Computed values

At the HSE06+D3(BJ) level, CuAgBiF8 (space group Cm) (remark: doubtful) shows a calculated E_gap of 1.3 eV.

At the vdW-DF-C09 level, Hf8Sn (space group I4/mmm) shows a calculated E_gap of 0.0 eV.

At the DFT-r2SCAN level, MgRh3In2(11-20) (space group P-3m1) (8.9-Å-thick slab) shows a calculated E_gap of 0.0 eV.

At the DFT-r2SCAN level, GeSiCSn (space group Pmm2) shows a calculated E_gap of 0.0 eV.